Calculated properties

According to r²SCAN, an O atom (bonded to 1 In, 1 Ga and 1 Zn; 2.58 Å from the defect) at an O vacancy holding one H (charge -1; as H on metal; the missing O was bonded to 1 In, 1 Ga and 1 Zn; nearest metals In at 1.7 Å, Zn at 1.8 Å, Ga at 2.3 Å, In at 3.7 Å and In at 4.2 Å) in a-InGaZnO4 (low density, 4.75 g/cc) (remark: not checked against measurements; a learned potential made the glass; metals trap two of the electrons, and in HSE06 such forms are almost never as stable as charge +1; without the cell's charged background, about 0.2 eV higher per unit of positive charge; with the core hole its sign may differ) has an initial-state contribution to the O 1s binding energy shift from the average over O atoms in the defect-free film of -0.01 eV and an initial-state O 1s core-level binding energy shift relative to the same atom in the defect-free structure of 0.22 eV.
According to r²SCAN, an O atom (bonded to 4 Zn; 3.78 Å from the defect) at an O vacancy holding two H (charge +2; as one H on metal and a hydroxyl; the missing O was bonded to 3 In; nearest metals In at 2.1 Å, In at 2.2 Å, In at 2.9 Å, Zn at 3.5 Å and In at 3.6 Å) in amorphous In-Zn mixed oxide with a molar In-to-Zn ratio of 1:5 (remark: not checked against measurements; a learned potential made the glass; without the cell's charged background, about 0.2 eV higher per unit of positive charge; with the core hole its sign may differ) has an initial-state contribution to the O 1s binding energy shift from the average over O atoms in the defect-free film of 0.31 eV and an initial-state O 1s core-level binding energy shift relative to the same atom in the defect-free structure of 0.17 eV.
According to r²SCAN, an O atom (bonded to 3 Ga and 1 Zn; to 2 Ga and 1 Zn without the defect; 3.02 Å from the defect) at an O vacancy holding one H (charge -1; as H on metal; the missing O was bonded to 3 Ga; nearest metals Ga at 1.4 Å, Ga at 1.6 Å, Ga at 2.2 Å, Ga at 3.4 Å and Zn at 3.4 Å) in amorphous Ga-Zn mixed oxide with a molar Ga-to-Zn ratio of 2:1 (remark: not checked against measurements; a learned potential made the glass; metals trap two of the electrons, and in HSE06 such forms are almost never as stable as charge +1; without the cell's charged background, about 0.2 eV higher per unit of positive charge; with the core hole its sign may differ) has an initial-state contribution to the O 1s binding energy shift from the average over O atoms in the defect-free film of 1.16 eV and an initial-state O 1s core-level binding energy shift relative to the same atom in the defect-free structure of 0.28 eV.
According to r²SCAN, an O atom (bonded to 1 In, 1 Ga and 3 Zn; to 1 Ga and 3 Zn without the defect; 3.02 Å from the defect) at an O vacancy (charge 0; the missing O was bonded to 1 In, 2 Ga and 1 Zn; nearest metals In at 1.7 Å, Ga at 2.0 Å, Zn at 2.1 Å, Ga at 2.2 Å and In at 3.7 Å) in a-InGaZnO (In:Ga:Zn = 3:1:2) (remark: not checked against measurements; a learned potential made the glass; it may ionize in a larger cell; with the core hole its sign may differ) has an initial-state contribution to the O 1s binding energy shift from the average over O atoms in the defect-free film of -0.37 eV and an initial-state O 1s core-level binding energy shift relative to the same atom in the defect-free structure of 0.31 eV.
At the r²SCAN level, an O atom (neighbours Ga at 1.82 Å (which has 4 O), Ga at 1.93 Å (5 O), In at 2.20 Å (5 O)) in amorphous In-Ga mixed oxide with a molar In-to-Ga ratio of 1:1 (defect-free, quenched sample 2) (remark: not checked against measurements; a learned potential made the glass) shows an initial-state contribution to the O 1s binding energy shift from the average over O atoms in the defect-free film of -0.16 eV.
At the r²SCAN level, an O atom (bonded to 4 In; 3.91 Å from the defect) at an O vacancy (charge 0; the missing O was bonded to 2 In and 2 Ga; nearest metals In at 2.1 Å, In at 2.1 Å, Ga at 2.1 Å, Ga at 2.4 Å and In at 3.5 Å) in amorphous In-Ga-Zn oxide (In:Ga:Zn = 3:2:1) (remark: not checked against measurements; a learned potential made the glass; with the core hole its sign may differ) shows an initial-state contribution to the O 1s binding energy shift from the average over O atoms in the defect-free film of -0.53 eV and an initial-state O 1s core-level binding energy shift relative to the same atom in the defect-free structure of -0.07 eV.
At the r²SCAN level, an O atom (bonded to 1 In and 3 Zn; 3.33 Å from the defect) at an O vacancy holding two H (charge +2; as one H on metal and a hydroxyl; the missing O was bonded to 2 In and 2 Zn; nearest metals Zn at 1.8 Å, Zn at 2.3 Å, In at 2.5 Å, In at 2.6 Å and Zn at 2.8 Å) in amorphous In-Zn mixed oxide with a molar In-to-Zn ratio of 1:3 (remark: not checked against measurements; a learned potential made the glass; without the cell's charged background, about 0.2 eV higher per unit of positive charge; with the core hole its sign may differ) shows an initial-state contribution to the O 1s binding energy shift from the average over O atoms in the defect-free film of -0.37 eV and an initial-state O 1s core-level binding energy shift relative to the same atom in the defect-free structure of 0.15 eV.
According to r²SCAN, an O atom (bonded to 3 In and 1 Zn; 1.97 Å from the defect) at an O vacancy (charge +2; the missing O was bonded to 3 In and 1 Zn; nearest metals Zn at 1.9 Å, In at 2.1 Å, In at 2.4 Å, In at 2.9 Å and In at 3.3 Å) in amorphous In-Zn mixed oxide with a molar In-to-Zn ratio of 2:1 (remark: not checked against measurements; a learned potential made the glass; includes a lasting rearrangement of the glass; without the cell's charged background, about 0.2 eV higher per unit of positive charge; with the core hole its sign may differ) has an initial-state contribution to the O 1s binding energy shift from the average over O atoms in the defect-free film of 0.24 eV and an initial-state O 1s core-level binding energy shift relative to the same atom in the defect-free structure of 0.33 eV.
At the r²SCAN level, an O atom (bonded to 2 In and 2 Ga; 2.73 Å from the defect) at an O vacancy holding two H (charge +2; as one H on metal and a hydroxyl; the missing O was bonded to 2 In, 1 Ga and 1 Zn; nearest metals Zn at 2.0 Å, Ga at 2.1 Å, In at 2.5 Å, In at 2.9 Å and Ga at 3.2 Å) in amorphous In-Ga-Zn oxide (In:Ga:Zn = 1:2:1) (remark: not checked against measurements; a learned potential made the glass; without the cell's charged background, about 0.2 eV higher per unit of positive charge; with the core hole its sign may differ) shows an initial-state contribution to the O 1s binding energy shift from the average over O atoms in the defect-free film of -0.03 eV and an initial-state O 1s core-level binding energy shift relative to the same atom in the defect-free structure of 0.06 eV.
According to r²SCAN, an O atom (bonded to 4 In; 3.04 Å from the defect) at an O vacancy holding one H (charge +1; as H on metal; the missing O was bonded to 2 In, 1 Ga and 1 Zn; nearest metals In at 2.1 Å, Ga at 2.1 Å, In at 2.2 Å, Zn at 2.4 Å and Zn at 3.4 Å) in a-InGaZnO (In:Ga:Zn = 4:1:1) (remark: not checked against measurements; a learned potential made the glass; without the cell's charged background, about 0.2 eV higher per unit of positive charge; with the core hole its sign may differ) has an initial-state contribution to the O 1s binding energy shift from the average over O atoms in the defect-free film of 0.03 eV and an initial-state O 1s core-level binding energy shift relative to the same atom in the defect-free structure of 0.34 eV.
According to r²SCAN, an O atom (bonded to 2 In and 2 Ga; 3.46 Å from the defect) at interstitial H (charge -1; as a hydroxyl; nearest metals Zn at 2.2 Å, In at 2.5 Å, In at 2.6 Å, Ga at 2.7 Å and Zn at 2.7 Å) in a-InGaZnO (In:Ga:Zn = 2:2:1) (remark: not checked against measurements; a learned potential made the glass; metals trap two of the electrons, and in HSE06 such forms are almost never as stable as charge +1; includes a lasting rearrangement of the glass; without the cell's charged background, about 0.2 eV higher per unit of positive charge; with the core hole its sign may differ) has an initial-state contribution to the O 1s binding energy shift from the average over O atoms in the defect-free film of 0.93 eV and an initial-state O 1s core-level binding energy shift relative to the same atom in the defect-free structure of 0.22 eV.
At the r²SCAN level, an O atom (bonded to 1 Ga and 2 Zn; 3.27 Å from the defect) at an O vacancy holding two H (charge 0; as two H on metals; the missing O was bonded to 1 Ga and 3 Zn; nearest metals Ga at 1.9 Å, Zn at 2.0 Å, Zn at 2.0 Å, Zn at 2.3 Å and Ga at 3.4 Å) in amorphous In-Ga-Zn oxide (In:Ga:Zn = 1:3:6) (remark: not checked against measurements; a learned potential made the glass; with the core hole its sign may differ) shows an initial-state contribution to the O 1s binding energy shift from the average over O atoms in the defect-free film of -0.15 eV and an initial-state O 1s core-level binding energy shift relative to the same atom in the defect-free structure of 0.12 eV.